{"compound": "ScIn₃AlN₅ (scandium indium aluminum nitride)", "space_group": "#160", "system": "+3% uniaxial strain along [1-100], other dimensions held", "method": "DFT-HSE06", "mean distance to the nearest neighbour [Å]": 2.074, "shortest distance from Al to its first shell of neighbours [Å]": 1.883, "longest distance from Al to its first shell of neighbours [Å]": 2.125}